hydroxylated α-cristobalite SiO<sub>2</sub>(101) (single silanols, 4.9 OH/nm²), gain peak (mostly the antisymmetric deformation of CH3 bonded to C) in the infrared difference spectrum (after less before, reacting groups only, field normal to the surface, 20 cm-1 line width) of the step O-SiMe3* + ZnEt2 → O-ZnEt* + SiMe3Et (earlier: SiMe3(NMe2) binds at O-H and loses NMe2 as HNMe2), 1.6 nm² cell by r2SCAN+rVV10 (remark: such values missed their lab check in r2SCAN+rVV10; the product may have lower forms) => harmonic wavenumber 1504 cm-1